Within r²SCAN, the AlB2-type ScB2 (0001) surface is found to have a surface energy of 3.44 J/m².
Ba2CuGeSi2 (Pmm2) was studied in r2SCAN+rVV10, where its net magnetic moment equals 0.00 μB per atom.
Within r²SCAN, olivine-type Ca2SiSe4 is found to have a lattice thermal conductivity in its best direction at 300 K by the Boltzmann equation in r2SCAN of 3.10 W/(m K) and a rise in the lattice thermal conductivity in r2SCAN at 300 K with one isotope of each element of 2.44 %.
BaAg2SiS4 (I222, orthorhombic) was studied in r²SCAN, where its density equals 4.56 g/cm³, its energy above competing phases equals -26 meV/atom and its cohesive energy equals 4.10 eV/atom.
Within PBEsol, with the gap widened to HSE06's, CuMg2AlSe4 (I-42m, tetragonal) is found to have an electronic permittivity with the gap widened to HSE06's of 5.1 and a static permittivity with the gap widened to HSE06's of 7.4.
Within Eliashberg theory (on r2SCAN's linear response, with PBEsol's spin-orbit correction), Hf2AlGe3 (Amm2, orthorhombic) is found to have a Sommerfeld coefficient γ in r2SCAN, with any correction for spin-orbit coupling of 3.86 mJ/(mol K²), a superconducting temperature by anisotropic Eliashberg theory in r2SCAN, with any correction for spin-orbit coupling of 0.0 K, an electron-phonon coupling λ of 0.24, a superconducting temperature by isotropic Eliashberg theory of 0.0 K, a product of λ and the phonons' mean square energy in r2SCAN, with any correction for spin-orbit coupling of 101 meV² and a logarithmic mean energy of the phonons that couple in r2SCAN, with any correction for spin-orbit coupling of 16.7 meV.
Within r2SCAN with the gap of G₀W₀@r2SCAN, with independent particles, Sr8Bi4H2O (I4/mmm, tetragonal) (gap: G0W0, wavelength: 248, period: 100, width: 30, height: 150) is found to have a film's refractive index n at 248 nm of 2.04 and a film's extinction coefficient k at 248 nm of 2.01.
Within r²SCAN, the LiIr3 (031) surface (Imm2, orthorhombic) is found to have a surface energy of 2.49 J/m².
Within PBEsol, with the gap widened to HSE06's, GeS2 (P4_2/nmc, tetragonal) is found to have an electronic permittivity with the gap widened to HSE06's of 5.4 and a static permittivity with the gap widened to HSE06's of 8.5.
HgCd2S3 (Cc, monoclinic) was studied in HSE, where its calculated least direct gap equals 1.52 eV.
Within r2SCAN+U, Ni3(PO4)2 (Cmce, orthorhombic) is found to have a density of 4.83 g/cm³.
TcFe6Si (Cmmm) was studied in r²SCAN, where its bulk modulus equals 176 GPa.
Y3WO7 (Cmcm, orthorhombic) was studied in r2SCAN+U+rVV10, where its shear modulus equals 78 GPa and its Young's modulus equals 205 GPa.
KSrNb2O6 (P4/mmm, tetragonal) was studied in isotropic Eliashberg theory in r2SCAN, where its superconducting temperature by isotropic Eliashberg theory equals 0.0 K.
Within r²SCAN, ScSbS3 (P2_1/m, monoclinic) is found to have an electronic permittivity of 8.16.
Within r2SCAN, for the best-conducting or the mean polarisation, La3Hg13 (Amm2, orthorhombic) is found to have an energy of the lowest plasmon for the best-conducting or the mean polarisation of 10.57 eV.